## a shorted capacitor of wurtzite AlN (0001) between Rh(110) electrodes, 8 cation planes thick, fcc Rh strained to fit the film, abrupt single-domain model, at the interface that the polarization points toward
r2SCAN+rVV10 results
remark: not checked against measurements
areal density of contacts from the film's N to the electrode's Rh: 4.8 per nm²
shortest length of contacts from the film's N to the electrode's Rh: 2.39 Å
mean length of contacts from the film's N to the electrode's Rh: 2.47 Å
areal density of contacts from the film's Al to the electrode's Rh: 33.6 per nm²
shortest length of contacts from the film's Al to the electrode's Rh: 2.43 Å
mean length of contacts from the film's Al to the electrode's Rh: 2.71 Å